NiPt₃GeSi₃ (space group Pm, monoclinic), at 5 GPa | DFT-PBEsol | longest center-to-vertex distance in the Ni coordination polyhedron: 2.879 Å | dilatation ΔV/V: -2.482 %
ZrSi3C2Ge2 (space group P3m1) | rev-vdW-DF2 | a-axis length: 3.170 Å | unit-cell edge length c: 14.34 Å | crystallographic density D_x: 4.587 g/cm³ | mean nearest-neighbour distance: 2.087 Å